First-principles data

According to r²SCAN, Y2NiSi3 [Pmmn, orthorhombic] has an incompressibility of 112 GPa.

According to r²SCAN, K2CaAu3As3 [P63/mmc, hexagonal] has an incompressibility of 46 GPa.

At the r2SCAN+rVV10 level, Sr7Sn10As12 [P-1] shows an incompressibility of 47 GPa.

At the GGA-PBEsol level, Ni2PtGa3 [Cmmm, orthorhombic] shows an incompressibility of 152 GPa.